Q: What does HSE06 give for Cs2CaCoO4 (P21/m, #11)?
A: The HSE06 band gap is 3.10 eV.

Task: estimate the HSE06 result for SnSbAsTe (R3m, #160).
Answer: HSE06 band gap 0.00 eV

Q: What does HSE06 give for Mn5O8 (C2/m, #12)?
A: The HSE06 band gap is 2.31 eV.

Q: What does HSE06 give for europium(II) sulfate (EuSO4) (Cmcm, #63)?
A: The HSE06 band gap is 3.63 eV.

Q: What does HSE06 give for Ba3CoO4 (C2/c)?
A: The HSE06 band gap is 3.40 eV.

Task: estimate the HSE06 result for Rb5Fe3Cl12 (Fmm2, #42).
Answer: HSE06 band gap 1.82 eV

Task: estimate the HSE06 result for Sr2Fe(CN)2 (I4/mmm).
Answer: HSE06 band gap 0.00 eV

Task: estimate the HSE06 result for LiCrTe2 (Fd-3m).
Answer: HSE06 band gap 0.25 eV

Task: estimate the HSE06 result for LaMn2AsF4 (Pmmm, #47).
Answer: HSE06 band gap 0.67 eV

Q: What does HSE06 give for Sr2NiNbO6 (I4/m)?
A: The HSE06 band gap is 0.90 eV.

Q: What does HSE06 give for Cs3Co4O8 (P-4)?
A: The HSE06 band gap is 2.66 eV.

Task: estimate the HSE06 result for Sr2TiReO6 (I4/m, #87).
Answer: HSE06 band gap 0.85 eV